r2SCAN+rVV10 gives the (001) surface of NiB [Cmcm] (6.0 Å film) a D(E) averaged from about 0.2 eV below to about 0.2 eV above EF of 0.331 states/eV per atom.